DFT results

NbW (Fd-3m), -1% [001] uniaxial strain; rSCAN; average volume per atom 16.7 Å³ per atom